{"compound": "an SnS-type monolayer of SnS", "system": "at +1% biaxial strain, in a form with no polar shift, on the polar form's lattice", "method": "LDA", "remark": "not checked against measurements", "total energy with respect to the polar structure [meV per 4-atom cell]": 3.80}
{"compound": "2D GeS (monolayer, SnS prototype)", "system": "biaxial strain ε = +4%, zero polar displacement, lattice fixed to that of the polar phase", "method": "PBEsol", "remark": "not checked against measurements", "total energy with respect to the polar structure [meV per 4-atom cell]": 203.35}
{"compound": "2D GeSe (monolayer, SnS prototype)", "system": "at +4% strain along the armchair axis with the other axis held, in a form with no polar shift, on the polar form's lattice", "method": "HSE06 on r2SCAN+rVV10 geometries", "remark": "not checked against measurements", "total energy with respect to the polar structure [meV per 4-atom cell]": 737.20}
{"compound": "2D SnTe (monolayer, SnS prototype)", "system": "biaxial strain ε = +4%, zero polar displacement, lattice fixed to that of the polar phase", "method": "r2SCAN+rVV10", "remark": "not checked against measurements", "total energy with respect to the polar structure [meV per 4-atom cell]": 95.93}
{"compound": "2D SnSe (monolayer, SnS prototype)", "system": "at +4% strain along the armchair axis with the other axis held, in a form with the polar displacement turned along the zigzag axis, on the polar form's lattice", "method": "r2SCAN+rVV10", "remark": "not checked against measurements", "total energy with respect to the polar structure [meV per 4-atom cell]": 165.09}